Simulation summary

formula  system  method  remark  energy relative to the polar phase [meV per 4-atom cell]
single layer of SnS-type GeSe  in a form with the cell's two metals shifted opposite ways, on the polar form's lattice  DFT (r2SCAN)  not checked against measurements; the gap closes away from the polar form, so it's sensitive to the k-mesh  230.99
an SnS-type monolayer of GeS  in a form with the polar displacement along the diagonal, on its own relaxed lattice  DFT (PBEsol)  not checked against measurements  19.73
1L-SnS (SnS-type)  nonpolar phase at the polar phase's lattice constants, under -4% biaxial strain  DFT (r2SCAN)  not checked against measurements  107.03